Calculations on a H atom occupying a N lattice site in aluminum nitride (AlN) (charge state -1, 1 unpaired electron, off-center H, resembling a vacancy-interstitial pair, phonon-carrier scattering neglected, defect concentration 1×10²⁰ cm⁻³) with r2SCAN + T-matrix and Boltzmann transport (remark: this method missed its lab check on dopants that give free carriers; leaves out scattering by the defect's spin or reorientation; the change in the bonds probably reaches beyond the atoms calculated) yield an average defect scattering rate of 2 THz phonons from mass contrast alone of 0.024 ns⁻¹, an average defect scattering rate of 3 THz phonons from mass contrast alone of 0.12 ns⁻¹, an average defect scattering rate of 4 THz phonons from mass contrast alone of 0.35 ns⁻¹, an average defect scattering rate of 6 THz phonons from mass contrast alone of 1.6 ns⁻¹, an average defect scattering rate of 8 THz phonons from mass contrast alone of 7.4 ns⁻¹ and an average defect scattering rate of 12 THz phonons from mass contrast alone of 6.0 ns⁻¹.
Calculations on a Zr atom occupying a Sn lattice site in tetragonal rutile tin dioxide (neutral point defects, number density 1·10²⁰ cm⁻³) with PBEsol (partly with r2SCAN force constants) + T-matrix and Boltzmann transport (remark: the same calculation in r2SCAN missed its lab check) yield an average defect scattering rate of 1.5 THz phonons from mass contrast alone of 0.053 ns⁻¹, an average defect scattering rate of 2 THz phonons from mass contrast alone of 0.20 ns⁻¹, an average defect scattering rate of 3 THz phonons from mass contrast alone of 2.2 ns⁻¹, an average defect scattering rate of 4 THz phonons from mass contrast alone of 6.9 ns⁻¹, an average defect scattering rate of 6 THz phonons from mass contrast alone of 6.0 ns⁻¹ and an average defect scattering rate of 8 THz phonons from mass contrast alone of 9.1 ns⁻¹.
With PBEsol (partly with r2SCAN force constants) + T-matrix and Boltzmann transport, we obtain for a Na atom occupying a Zn lattice site in zinc oxide (ZnO) (N_defect = 1e20 cm^-3, charge state -1, free-carrier scattering omitted) (remark: the same calculation in r2SCAN missed its lab check on dopants that give free carriers; the longest shear waves are probably too slow) an average defect scattering rate of 0.5 THz phonons from mass contrast alone of 0.0052 ns⁻¹ and an average defect scattering rate of 1 THz phonons from mass contrast alone of 0.075 ns⁻¹.
Calculations on a Fe atom occupying a Si lattice site in 4H-silicon carbide (4H, Si(h) site, charge state -1, 5 unpaired electrons, free-carrier scattering neglected, defect concentration 1×10²⁰ cm⁻³) with HSE06 (partly with r2SCAN force constants) + T-matrix and Boltzmann transport (remark: the same calculation in r2SCAN missed its lab check on dopants that give free carriers; leaves out scattering by the defect's spin or reorientation) yield an average defect scattering rate of 2 THz phonons from mass contrast alone of 0.076 ns⁻¹, an average defect scattering rate of 3 THz phonons from mass contrast alone of 0.44 ns⁻¹, an average defect scattering rate of 4 THz phonons from mass contrast alone of 1.8 ns⁻¹, an average defect scattering rate of 6 THz phonons from mass contrast alone of 22 ns⁻¹, an average defect scattering rate of 8 THz phonons from mass contrast alone of 99 ns⁻¹ and an average defect scattering rate of 12 THz phonons from mass contrast alone of 46 ns⁻¹.
Calculations on a Pb atom occupying a Ga lattice site in gallium nitride (GaN) (N_defect = 1e20 cm^-3, charge state +1, free-carrier scattering omitted) with r2SCAN + T-matrix and Boltzmann transport (remark: this method missed its lab check on dopants that give free carriers) yield an average defect scattering rate of 1 THz phonons from mass contrast alone of 0.21 ns⁻¹, an average defect scattering rate of 1.5 THz phonons from mass contrast alone of 1.3 ns⁻¹, an average defect scattering rate of 2 THz phonons from mass contrast alone of 6.5 ns⁻¹, an average defect scattering rate of 3 THz phonons from mass contrast alone of 140 ns⁻¹, an average defect scattering rate of 4 THz phonons from mass contrast alone of 70 ns⁻¹ and an average defect scattering rate of 6 THz phonons from mass contrast alone of 34 ns⁻¹.
With PBEsol (partly with r2SCAN force constants) + T-matrix and Boltzmann transport, we obtain for a W atom occupying an Al lattice site in α-alumina (R-3c) (N_defect = 1e20 cm^-3, charge state +3, free-carrier scattering omitted) (remark: the same calculation in r2SCAN missed its lab check on dopants that give free carriers) an average defect scattering rate of 2 THz phonons from mass contrast alone of 5.0 ns⁻¹, an average defect scattering rate of 3 THz phonons from mass contrast alone of 90 ns⁻¹, an average defect scattering rate of 4 THz phonons from mass contrast alone of 510 ns⁻¹, an average defect scattering rate of 6 THz phonons from mass contrast alone of 76 ns⁻¹, an average defect scattering rate of 8 THz phonons from mass contrast alone of 66 ns⁻¹ and an average defect scattering rate of 12 THz phonons from mass contrast alone of 39 ns⁻¹.
With HSE06 (partly with r2SCAN force constants) + T-matrix and Boltzmann transport, we obtain for Si on Ge's site in rutile GeO2 (P42/mnm) (neutral, 1e20 defects/cm³) (remark: the same calculation in r2SCAN missed its lab check) an average defect scattering rate of 1.5 THz phonons from mass contrast alone of 0.056 ns⁻¹, an average defect scattering rate of 2 THz phonons from mass contrast alone of 0.17 ns⁻¹, an average defect scattering rate of 3 THz phonons from mass contrast alone of 0.91 ns⁻¹, an average defect scattering rate of 4 THz phonons from mass contrast alone of 3.7 ns⁻¹, an average defect scattering rate of 6 THz phonons from mass contrast alone of 28 ns⁻¹ and an average defect scattering rate of 8 THz phonons from mass contrast alone of 54 ns⁻¹.
Calculations on Co at a substitutional site in silicon (Si) (N_defect = 1e20 cm^-3, charge state +1, free-carrier scattering omitted) with HSE06 (partly with r2SCAN force constants) + T-matrix and Boltzmann transport (remark: the same calculation in r2SCAN missed its lab check on dopants that give free carriers; from a small supercell, whose images affect the defect strongly) yield an average defect scattering rate of 1 THz phonons from mass contrast alone of 0.033 ns⁻¹, an average defect scattering rate of 1.5 THz phonons from mass contrast alone of 0.19 ns⁻¹, an average defect scattering rate of 2 THz phonons from mass contrast alone of 0.76 ns⁻¹, an average defect scattering rate of 3 THz phonons from mass contrast alone of 11 ns⁻¹, an average defect scattering rate of 4 THz phonons from mass contrast alone of 50 ns⁻¹ and an average defect scattering rate of 6 THz phonons from mass contrast alone of 27 ns⁻¹.
With r2SCAN + T-matrix and Boltzmann transport, we obtain for a vanadium atom occupying a Si lattice site in zinc-blende Ge0.5Si0.5 (F-43m) (ordered structure, charge state -1, 2 unpaired electrons, free-carrier scattering neglected, defect concentration 1 × 10²⁰ cm⁻³) (remark: this method missed its lab check on dopants that give free carriers; leaves out scattering by the defect's spin or reorientation; the real, disordered material conducts heat much less well) an average defect scattering rate of 0.5 THz phonons from mass contrast alone of 0.00097 ns⁻¹, an average defect scattering rate of 1 THz phonons from mass contrast alone of 0.017 ns⁻¹, an average defect scattering rate of 1.5 THz phonons from mass contrast alone of 0.10 ns⁻¹, an average defect scattering rate of 2 THz phonons from mass contrast alone of 0.48 ns⁻¹, an average defect scattering rate of 3 THz phonons from mass contrast alone of 5.8 ns⁻¹ and an average defect scattering rate of 4 THz phonons from mass contrast alone of 3.9 ns⁻¹.
With r2SCAN + T-matrix and Boltzmann transport, we obtain for an As atom occupying a N lattice site in boron nitride (BN) (F-43m) (N_defect = 1e20 cm^-3, charge state +2, free-carrier scattering omitted) (remark: this method missed its lab check on dopants that give free carriers; rough, as its electronic state depends on the k-points; the force constants are rough) an average defect scattering rate of 3 THz phonons from mass contrast alone of 0.65 ns⁻¹, an average defect scattering rate of 4 THz phonons from mass contrast alone of 2.5 ns⁻¹, an average defect scattering rate of 6 THz phonons from mass contrast alone of 26 ns⁻¹, an average defect scattering rate of 8 THz phonons from mass contrast alone of 280 ns⁻¹, an average defect scattering rate of 12 THz phonons from mass contrast alone of 140 ns⁻¹ and an average defect scattering rate of 16 THz phonons from mass contrast alone of 71 ns⁻¹.
With PBEsol (partly with r2SCAN force constants) + T-matrix and Boltzmann transport, we obtain for a C atom occupying an O lattice site in β-gallium oxide (3-fold O site with 2 tetrahedral Ga neighbors, q = +4, C relaxes off-site into a C_i–V_O-like configuration, without free-carrier scattering, defect density 1e20 cm^-3) (remark: the same calculation in r2SCAN missed its lab check on dopants that give free carriers; rough, as an atom is too loosely held to be harmonic) an average defect scattering rate of 1.5 THz phonons from mass contrast alone of 0.0013 ns⁻¹, an average defect scattering rate of 2 THz phonons from mass contrast alone of 0.0049 ns⁻¹, an average defect scattering rate of 3 THz phonons from mass contrast alone of 0.029 ns⁻¹, an average defect scattering rate of 4 THz phonons from mass contrast alone of 0.082 ns⁻¹ and an average defect scattering rate of 6 THz phonons from mass contrast alone of 4.7 ns⁻¹.
With PBEsol (partly with r2SCAN force constants) + T-matrix and Boltzmann transport, we obtain for an As atom occupying a Si lattice site in beta-silicon nitride (N_defect = 1e20 cm^-3, charge state +1, free-carrier scattering omitted) (remark: the same calculation in r2SCAN missed its lab check on dopants that give free carriers; this method makes the pure crystal's conductivity far too high) an average defect scattering rate of 2 THz phonons from mass contrast alone of 0.51 ns⁻¹, an average defect scattering rate of 3 THz phonons from mass contrast alone of 3.8 ns⁻¹, an average defect scattering rate of 4 THz phonons from mass contrast alone of 12 ns⁻¹, an average defect scattering rate of 6 THz phonons from mass contrast alone of 95 ns⁻¹, an average defect scattering rate of 8 THz phonons from mass contrast alone of 65 ns⁻¹ and an average defect scattering rate of 12 THz phonons from mass contrast alone of 49 ns⁻¹.
Calculations on a Ba atom occupying a Ga lattice site in gallium arsenide (GaAs) (1×10²⁰ cm⁻³ defects in the -1 charge state, Ba displaced from the lattice site on relaxation, without phonon–carrier scattering) with PBEsol (partly with r2SCAN force constants) + T-matrix and Boltzmann transport (remark: the same calculation in r2SCAN missed its lab check on dopants that give free carriers; from a small supercell, whose images affect the defect strongly; rough, as an atom is too loosely held to be harmonic) yield an average defect scattering rate of 0.5 THz phonons from mass contrast alone of 0.014 ns⁻¹, an average defect scattering rate of 1 THz phonons from mass contrast alone of 0.35 ns⁻¹, an average defect scattering rate of 1.5 THz phonons from mass contrast alone of 6.6 ns⁻¹, an average defect scattering rate of 2 THz phonons from mass contrast alone of 27 ns⁻¹, an average defect scattering rate of 3 THz phonons from mass contrast alone of 14 ns⁻¹ and an average defect scattering rate of 4 THz phonons from mass contrast alone of 5.3 ns⁻¹.
With HSE06 (partly with r2SCAN force constants) + T-matrix and Boltzmann transport, we obtain for a C atom occupying a Be lattice site in α-beryllium oxide (N_defect = 1e20 cm^-3, charge state +2, free-carrier scattering omitted) (remark: the same calculation in r2SCAN missed its lab check on dopants that give free carriers) an average defect scattering rate of 3 THz phonons from mass contrast alone of 0.0052 ns⁻¹, an average defect scattering rate of 4 THz phonons from mass contrast alone of 0.017 ns⁻¹, an average defect scattering rate of 6 THz phonons from mass contrast alone of 0.097 ns⁻¹, an average defect scattering rate of 8 THz phonons from mass contrast alone of 0.38 ns⁻¹, an average defect scattering rate of 12 THz phonons from mass contrast alone of 3.1 ns⁻¹ and an average defect scattering rate of 16 THz phonons from mass contrast alone of 3.2 ns⁻¹.
With r2SCAN + T-matrix and Boltzmann transport, we obtain for a Mo atom occupying a B lattice site in cubic boron arsenide (F-43m) (N_defect = 1e20 cm^-3, charge state -1, free-carrier scattering omitted) (remark: this method missed its lab check on dopants that give free carriers) an average defect scattering rate of 1.5 THz phonons from mass contrast alone of 0.35 ns⁻¹, an average defect scattering rate of 2 THz phonons from mass contrast alone of 1.4 ns⁻¹, an average defect scattering rate of 3 THz phonons from mass contrast alone of 15 ns⁻¹, an average defect scattering rate of 4 THz phonons from mass contrast alone of 94 ns⁻¹, an average defect scattering rate of 6 THz phonons from mass contrast alone of 32 ns⁻¹ and an average defect scattering rate of 8 THz phonons from mass contrast alone of 33 ns⁻¹.
Calculations on a S atom occupying a P lattice site in indium phosphide (InP) (N_defect = 1e20 cm^-3, charge state +1, free-carrier scattering omitted) with HSE06 (partly with r2SCAN force constants) + T-matrix and Boltzmann transport (remark: the same calculation in r2SCAN missed its lab check on dopants that give free carriers) yield an average defect scattering rate of 0.5 THz phonons from mass contrast alone of 4e-06 ns⁻¹, an average defect scattering rate of 1 THz phonons from mass contrast alone of 7.9e-05 ns⁻¹, an average defect scattering rate of 1.5 THz phonons from mass contrast alone of 0.00064 ns⁻¹, an average defect scattering rate of 2 THz phonons from mass contrast alone of 0.0035 ns⁻¹ and an average defect scattering rate of 3 THz phonons from mass contrast alone of 0.0024 ns⁻¹.
With PBEsol (partly with r2SCAN force constants) + T-matrix and Boltzmann transport, we obtain for a La atom occupying a B lattice site in c-boron phosphide (neutral, La relaxed off-center, defect concentration 1 × 10²⁰ cm⁻³) (remark: the same calculation in r2SCAN missed its lab check; from a small supercell, whose images affect the defect strongly; the force constants are rough) an average defect scattering rate of 1.5 THz phonons from mass contrast alone of 0.84 ns⁻¹, an average defect scattering rate of 2 THz phonons from mass contrast alone of 3.5 ns⁻¹, an average defect scattering rate of 3 THz phonons from mass contrast alone of 49 ns⁻¹, an average defect scattering rate of 4 THz phonons from mass contrast alone of 620 ns⁻¹, an average defect scattering rate of 6 THz phonons from mass contrast alone of 82 ns⁻¹ and an average defect scattering rate of 8 THz phonons from mass contrast alone of 68 ns⁻¹.
With PBEsol (partly with r2SCAN force constants) + T-matrix and Boltzmann transport, we obtain for a C atom occupying an O lattice site in monoclinic hafnium oxide (1×10²⁰ defects per cm³ on 3-coordinated O sites, each of charge -2, excluding phonon scattering by free carriers) (remark: the same calculation in r2SCAN missed its lab check on dopants that give free carriers; the host's anharmonic force constants fit less well than usual) an average defect scattering rate of 1.5 THz phonons from mass contrast alone of 0.00064 ns⁻¹, an average defect scattering rate of 2 THz phonons from mass contrast alone of 0.0019 ns⁻¹, an average defect scattering rate of 3 THz phonons from mass contrast alone of 0.011 ns⁻¹, an average defect scattering rate of 4 THz phonons from mass contrast alone of 0.070 ns⁻¹, an average defect scattering rate of 6 THz phonons from mass contrast alone of 1.1 ns⁻¹ and an average defect scattering rate of 8 THz phonons from mass contrast alone of 16 ns⁻¹.
Calculations on a Ga atom occupying an Al lattice site in aluminum arsenide (AlAs) (neutral point defects, number density 1·10²⁰ cm⁻³) with HSE06 (partly with r2SCAN force constants) + T-matrix and Boltzmann transport (remark: the same calculation in r2SCAN missed its lab check) yield an average defect scattering rate of 0.5 THz phonons from mass contrast alone of 0.0053 ns⁻¹, an average defect scattering rate of 1 THz phonons from mass contrast alone of 0.10 ns⁻¹, an average defect scattering rate of 1.5 THz phonons from mass contrast alone of 0.76 ns⁻¹, an average defect scattering rate of 2 THz phonons from mass contrast alone of 5.0 ns⁻¹, an average defect scattering rate of 3 THz phonons from mass contrast alone of 24 ns⁻¹ and an average defect scattering rate of 4 THz phonons from mass contrast alone of 13 ns⁻¹.
With PBEsol (partly with r2SCAN force constants) + T-matrix and Boltzmann transport, we obtain for N on O's site in ZnInGaO4 (R3m) (ordered model, (3 Ga + 1 Zn)-coordinated O site, neutral, 1 unpaired electron, 1e20 defects/cm³) (remark: the same calculation in r2SCAN missed its lab check; leaves out scattering by the defect's spin or reorientation; the real, disordered material conducts heat much less well) an average defect scattering rate of 0.5 THz phonons from mass contrast alone of 5e-06 ns⁻¹, an average defect scattering rate of 1 THz phonons from mass contrast alone of 7.6e-05 ns⁻¹, an average defect scattering rate of 1.5 THz phonons from mass contrast alone of 0.00038 ns⁻¹, an average defect scattering rate of 2 THz phonons from mass contrast alone of 0.0010 ns⁻¹, an average defect scattering rate of 3 THz phonons from mass contrast alone of 0.0035 ns⁻¹ and an average defect scattering rate of 4 THz phonons from mass contrast alone of 0.014 ns⁻¹.
Calculations on a Mn atom occupying a Mg lattice site in magnesium oxide (MgO) (defect charge +2, spin moment 3 μB, concentration 1·10²⁰ cm⁻³, neglecting scattering by free electrons and holes) with r2SCAN + T-matrix and Boltzmann transport (remark: this method missed its lab check on dopants that give free carriers; leaves out scattering by the defect's spin or reorientation) yield an average defect scattering rate of 2 THz phonons from mass contrast alone of 0.17 ns⁻¹, an average defect scattering rate of 3 THz phonons from mass contrast alone of 1.1 ns⁻¹, an average defect scattering rate of 4 THz phonons from mass contrast alone of 5.6 ns⁻¹, an average defect scattering rate of 6 THz phonons from mass contrast alone of 110 ns⁻¹, an average defect scattering rate of 8 THz phonons from mass contrast alone of 43 ns⁻¹ and an average defect scattering rate of 12 THz phonons from mass contrast alone of 17 ns⁻¹.
Calculations on a F atom occupying an As lattice site in indium arsenide (InAs) (1×10²⁰ cm⁻³ defects in the +2 charge state, F displaced from the lattice site on relaxation, without phonon–carrier scattering) with HSE06 (partly with r2SCAN force constants) + T-matrix and Boltzmann transport (remark: the same calculation in r2SCAN missed its lab check on dopants that give free carriers) yield an average defect scattering rate of 0.5 THz phonons from mass contrast alone of 0.013 ns⁻¹, an average defect scattering rate of 1 THz phonons from mass contrast alone of 0.25 ns⁻¹, an average defect scattering rate of 1.5 THz phonons from mass contrast alone of 2.6 ns⁻¹ and an average defect scattering rate of 2 THz phonons from mass contrast alone of 7.8 ns⁻¹.
With r2SCAN + T-matrix and Boltzmann transport, we obtain for a F atom occupying a Sb lattice site in gallium antimonide (GaSb) (1×10²⁰ cm⁻³ neutral defects, fluorine relaxed off-site into a vacancy–interstitial-like configuration) (remark: this method missed its lab check) an average defect scattering rate of 0.5 THz phonons from mass contrast alone of 0.038 ns⁻¹, an average defect scattering rate of 1 THz phonons from mass contrast alone of 0.66 ns⁻¹, an average defect scattering rate of 1.5 THz phonons from mass contrast alone of 6.0 ns⁻¹, an average defect scattering rate of 2 THz phonons from mass contrast alone of 28 ns⁻¹ and an average defect scattering rate of 3 THz phonons from mass contrast alone of 18 ns⁻¹.
Calculations on Mo at a substitutional site in carbon (C) (Fd-3m) (charge state +1, 1 unpaired electron, free-carrier scattering neglected, defect concentration 1 × 10²⁰ cm⁻³) with r2SCAN + T-matrix and Boltzmann transport (remark: this method missed its lab check on dopants that give free carriers; leaves out scattering by the defect's spin or reorientation; rough, as its electronic state depends on the k-points) yield an average defect scattering rate of 4 THz phonons from mass contrast alone of 3.3 ns⁻¹, an average defect scattering rate of 6 THz phonons from mass contrast alone of 40 ns⁻¹, an average defect scattering rate of 8 THz phonons from mass contrast alone of 610 ns⁻¹, an average defect scattering rate of 12 THz phonons from mass contrast alone of 140 ns⁻¹, an average defect scattering rate of 16 THz phonons from mass contrast alone of 65 ns⁻¹ and an average defect scattering rate of 24 THz phonons from mass contrast alone of 76 ns⁻¹.
With r2SCAN + T-matrix and Boltzmann transport, we obtain for Na on In's site in bixbyite In2O3 (Ia-3) (C2-symmetric In site, neutral, 1e20 defects/cm³) (remark: this method missed its lab check) an average defect scattering rate of 0.5 THz phonons from mass contrast alone of 0.0098 ns⁻¹, an average defect scattering rate of 1 THz phonons from mass contrast alone of 0.15 ns⁻¹, an average defect scattering rate of 1.5 THz phonons from mass contrast alone of 0.69 ns⁻¹, an average defect scattering rate of 2 THz phonons from mass contrast alone of 2.0 ns⁻¹, an average defect scattering rate of 3 THz phonons from mass contrast alone of 9.5 ns⁻¹ and an average defect scattering rate of 4 THz phonons from mass contrast alone of 33 ns⁻¹.
Calculations on Si at a substitutional site in germanium (Ge) (neutral point defects, number density 1·10²⁰ cm⁻³) with r2SCAN + T-matrix and Boltzmann transport (remark: this method missed its lab check) yield an average defect scattering rate of 0.5 THz phonons from mass contrast alone of 0.0040 ns⁻¹, an average defect scattering rate of 1 THz phonons from mass contrast alone of 0.067 ns⁻¹, an average defect scattering rate of 1.5 THz phonons from mass contrast alone of 0.40 ns⁻¹, an average defect scattering rate of 2 THz phonons from mass contrast alone of 2.6 ns⁻¹, an average defect scattering rate of 3 THz phonons from mass contrast alone of 15 ns⁻¹ and an average defect scattering rate of 4 THz phonons from mass contrast alone of 16 ns⁻¹.